DFT results

β-SiC, potassium at an interstitial site; r2SCAN; d_NN(K–C) at q = +1: 2.00 angstrom; d_NN(K–C) at q = 0: 2.00 angstrom